Calculated properties

rev-vdW-DF2 run on AlEt3 adsorbed on W(110), with half a layer of O in threefold hollows (2×1), coverage 0.88 per nm², intact (remark: at best metastable, as a reacted form is lower in r2SCAN+rVV10) finished: shortest bond from adsorbate H to surface W = 1.97 Å